Computed values

HSE06 predicts that orthorhombic HoMoB₄ (space group Pbam) (remark: 4f levels left out) has a calculated band gap of 0.5 eV.
r²SCAN+rVV10 gives rhombohedral Ca₃EuO₄ (space group R-3m) (remark: the magnetic order is undecided) a largest site-resolved magnetic moment of 6.61 μ_B, a net magnetization of 0.72 T, an unsigned degree of spin polarisation at E_F of 100 % and a lowest energy among non-FM spin configurations, referenced to FM of 0.0 meV per magnetic atom.